DFT results

DFT-r2SCAN gives a substitutional N impurity at the C site (N_C) (next to 4 Si) in C3GeSi3Sn (P3m1, trigonal) (N doping level: 8.33%) a density of states within about 0.4 eV of the Fermi level of 0.143 states/eV per atom.

DFT-PBEsol gives the (100) face of LiMnO4P (I-4, tetragonal) (film 9.7 angstroms in thickness) an ionization energy of 5.50 eV.